K2PtS2 (space group Immm, orthorhombic), at 600 K
functional: DFT (r2SCAN)
median free path of the heat carriers: 7.0 nm
median group velocity of heat-carrying phonons: 2.3 km/s
median phonon scattering time for heat-carrying modes: 3.0 ps

Al2Se2S (space group Imm2), at 300 K
functional: r²SCAN+rVV10
median free path of the heat carriers: 74 nm
median group velocity of heat-carrying phonons: 2.4 km/s
median phonon scattering time for heat-carrying modes: 26 ps

Cd3BeTe4 (space group P-43m, cubic), at 300 K
functional: r²SCAN+rVV10
median free path of the heat carriers: 70 nm
median group velocity of heat-carrying phonons: 1.6 km/s
median phonon scattering time for heat-carrying modes: 43 ps

BaMn2Sb2 (space group I4/mmm, tetragonal), at 300 K
functional: r²SCAN+rVV10
median free path of the heat carriers: 18 nm
median group velocity of heat-carrying phonons: 1.6 km/s
median phonon scattering time for heat-carrying modes: 10 ps

Sr3AlAs3 (space group Cmce), at 600 K
functional: r²SCAN+rVV10
median free path of the heat carriers: 16 nm
median group velocity of heat-carrying phonons: 2.2 km/s
median phonon scattering time for heat-carrying modes: 5.8 ps

AgGa5Se8 (space group C2, monoclinic), at 600 K
functional: DFT (r2SCAN)
median free path of the heat carriers: 36 nm
median group velocity of heat-carrying phonons: 1.8 km/s
median phonon scattering time for heat-carrying modes: 17 ps

SrAl2Ge2O8 (space group P-3, trigonal), at 300 K
functional: DFT (r2SCAN)
median free path of the heat carriers: 22 nm
median group velocity of heat-carrying phonons: 2.7 km/s
median phonon scattering time for heat-carrying modes: 7.7 ps

Cu2ZnGeTe2S2 (space group Fmm2, orthorhombic), at 300 K
functional: DFT (r2SCAN)
median free path of the heat carriers: 84 nm
median group velocity of heat-carrying phonons: 2.1 km/s
median phonon scattering time for heat-carrying modes: 38 ps